DFT results

low-density a-InGaZnO4 (ρ = 5.53 g/cm³), Ga atom (bonded to 4 O; 3.33 Å from the defect) at interstitial H (charge -1; as H on metal; nearest metals Ga at 1.5 Å, Ga at 2.5 Å, Zn at 2.8 Å, Ga at 3.3 Å and Ga at 3.4 Å) | r2SCAN meta-GGA (remark: such values missed their lab check; a learned potential made the glass; usually not the lowest form at this charge; includes a lasting rearrangement of the glass) | ⁷¹Ga quadrupole coupling constant (C_Q) 14.8 MHz | EFG asymmetry parameter η 0.58